Calculated properties

When gadolinium(III) hydride (GdH3) (P63/mmc, hexagonal) is calculated with HSE06, the net moment is 1.75 μB/atom.

When MnCuCo4Sn2 (P4/mmm) (1 + 1 superlattice) is calculated with BLYP, the net moment is 0.50 μB/atom.

We ran HSE12s on CsGdSeS (P2/c, monoclinic) (2/2 SL) and found that its net moment is 1.75 μB/atom.

We ran EV93 on ordered Hf0.5Ti0.5Br1.5Cl1.5 (P31m, trigonal) (1/1 SL) (remark: doubtful: the k-mesh, or the interpolation on it, may be too coarse) and found that its net moment is 0.07 μB/atom.

When YCrO4 (I41/amd) is calculated with mTASK, the net moment is 0.17 μB/atom.

We ran r²SCAN+rVV10 on BaSrCuO3 (Pmmn, orthorhombic) (2/2 SL) (remark: doubtful) and found that its net moment is 0.04 μB/atom.

When americium(III) iodide (AmI3) (P63/m, hexagonal) is calculated with PBEsol, the net moment is 1.50 μB/atom.

When MoFePt2 (P4/mmm, tetragonal) is calculated with mBEEF, the net moment is 0.87 μB/atom.